DFT results

Ca2GaNbO6 in P21/c, monoclinic | r2SCAN | mean on site force constant (Ca) 122 N/m | mean on site force constant (Ga) 253 N/m | mean on site force constant (Nb) 493 N/m | mean on site force constant (O) 198 N/m
Li2UMo2O10 in P-1 | r2SCAN | mean on site force constant (Li) 46 N/m | mean on site force constant (U) 732 N/m | mean on site force constant (Mo) 962 N/m | mean on site force constant (O) 249 N/m
SrMg2FeH8 in P-3m1, trigonal | r2SCAN | mean on site force constant (Sr) 77 N/m | mean on site force constant (Mg) 106 N/m | mean on site force constant (Fe) 542 N/m | mean on site force constant (H) 82 N/m
LiVP2O7 in P21, monoclinic | r²SCAN+U | mean on site force constant (Li) 59 N/m | mean on site force constant (V) 336 N/m | mean on site force constant (P) 1016 N/m | mean on site force constant (O) 371 N/m